DFT results

| formula | space group | system | method | remark | result |
|---|---|---|---|---|---|
| Ta2W8Al5 | Cmmm | no spin | PBE | - | density 13.84 g/cm^3; cohesive energy per atom 6.79 eV/atom; DOS(EF) 0.69 per eV per atom |
| ScNiP | Pnma | - | r2SCAN | - | density 5.39 g/cm^3; cohesive energy per atom 5.30 eV/atom; DOS(EF) 0.05 per eV per atom |
| ReCo2Be20 | Fd-3m | - | r2SCAN | - | bulk modulus 156 GPa |
| scheelite-type LiGdF4 | - | - | r2SCAN | - | maximum atomic magnetic moment μ_max 6.87 μ_B; magnetisation μ0M 0.00 T; energy by which FM order is favored over the best competing order 0.0 meV per magnetic atom |
| Mo2O5 | Fddd | - | a study of an altermagnet's splitting in HSE06 (with r²SCAN+U's k-mesh correction) | from a coarse k-mesh | mean altermagnetic spin-splitting energy calculated with the HSE06 hybrid functional 0.576 eV |
| NaBa4CuO4(CO3)2 | I-42m | - | HSE06 | - | average volume per atom 14.6 Å³ per atom |
| Ag2TiSe3 | Cmm2 | - | HSE06+D3 | - | density 6.82 g/cm^3; energy above the convex hull of competing phases 177 meV atom⁻¹ |
| Mg2Ti2NbN5 | P63mc | - | r2SCAN | - | average volume per atom 9.9 Å³ per atom |
| MoBO4 | I41/amd | - | r²SCAN+U | - | E_form -2.21 eV/atom |
| Fe(OH)2F | C2 | - | r2SCAN | - | density 3.45 g/cm^3; energy above the convex hull of competing phases 19 meV atom⁻¹; cohesive energy per atom 4.21 eV/atom |
| Ce2Ni2Sn | Immm | - | r2SCAN | - | density 8.12 g/cm^3; energy above the convex hull of competing phases 53 meV atom⁻¹; cohesive energy per atom 4.60 eV/atom; DOS(EF) 1.20 per eV per atom |
| LiNi8 | I4/mmm | - | r2SCAN | - | total magnetic moment per atom 0.59 μ_B/atom |
| L21 Ru2NbGa | - | - | r2SCAN | - | density 10.38 g/cm^3; cohesive energy per atom 6.05 eV/atom; DOS(EF) 0.04 per eV per atom |
| K2AlF5 | P4/mmm | - | r²SCAN0 | - | total magnetic moment per atom 0.00 μ_B/atom |
| Rb2CuAuI6 | C2/m | - | r²SCAN+rVV10 | - | average volume per atom 38.3 Å³ per atom |
| Li2AuBi | P63/mmc | - | r2SCAN | - | E_form -0.43 eV/atom |